crystal, case, theory, remark, result
amorphous InGaZnO4 of low density (5.53 g/cm³), "Zn atom (neighbours O at 1.93, 1.94, 1.94 and 2.05 Å; nearest metal Zn at 3.06 Å), defect-free, quenched sample 5", LAK ΔSCF on r²SCAN geometries, not checked against measurements; a learned potential made the glass, core-level Zn 2p binding-energy shift (relative to its element's mean in the defect-free film) -0.26 eV
amorphous In-Ga-Zn oxide (In:Ga:Zn = 1:1:4), "Zn atom (neighbours O at 1.95, 1.97, 1.98 and 1.99 Å; nearest metal Zn at 2.85 Å), defect-free, quenched sample 1", LAK ΔSCF on r²SCAN geometries, not checked against measurements; a learned potential made the glass, core-level Zn 2p binding-energy shift (relative to its element's mean in the defect-free film) -0.23 eV
amorphous In-Zn oxide (In:Zn = 1:3), "Zn atom (neighbours O at 1.86, 1.92 and 2.01 Å; nearest metal Zn at 2.91 Å; 2.82 Å from the defect) at interstitial H (charge +1; as a hydroxyl; nearest metals Zn at 2.3 Å, In at 2.7 Å, Zn at 2.7 Å, Zn at 2.8 Å and In at 2.8 Å)", HSE06 ΔSCF on r²SCAN geometries, "not checked against measurements; a learned potential made the glass; without the cell's charged background, about 0.2 eV higher per unit of positive charge", core-level Zn 2p binding-energy shift (relative to its element's mean in the defect-free film) 0.14 eV
wurtzite ZnO, "substitutional As on the Zn site, charge +1, atom: Zn with 4 O at 1.94 to 2.12 Å, 3.2 Å from the defect", HSE06 ΔSCF on r²SCAN geometries, "such values missed their lab check, which had only other elements", core-level Zn 2p binding-energy shift (relative to the perfect crystal) 0.86 eV
"amorphous mixed oxide of indium, gallium and zinc in the atomic proportions 5:1:6", "Zn atom (neighbours O at 1.91, 1.93, 1.97 and 2.33 Å; nearest metal Zn at 2.84 Å; 2.9 Å from the defect) at interstitial H (charge +1; as a hydroxyl; nearest metals Zn at 2.6 Å, In at 2.7 Å, In at 2.7 Å, In at 2.9 Å and Zn at 2.9 Å)", HSE06 ΔSCF on r²SCAN geometries, "not checked against measurements; a learned potential made the glass; without the cell's charged background, about 0.2 eV higher per unit of positive charge", core-level Zn 2p binding-energy shift (relative to its element's mean in the defect-free film) 0.16 eV
a-Ga-Zn-O (cation ratio Ga:Zn = 1:5), "Zn atom (with a share of the trapped electrons; neighbours O at 1.92, 1.96 and 2.31 Å; nearest metal Ga at 2.60 Å; 1.61 Å from the defect) at an O vacancy (charge 0; the missing O was bonded to 1 Ga and 2 Zn; nearest metals Ga at 1.6 Å, Zn at 1.6 Å, Zn at 1.7 Å, Zn at 3.2 Å and Ga at 3.3 Å)", LAK ΔSCF on r²SCAN geometries, not checked against measurements; a learned potential made the glass, core-level Zn 2p binding-energy shift (relative to its element's mean in the defect-free film) 0.41 eV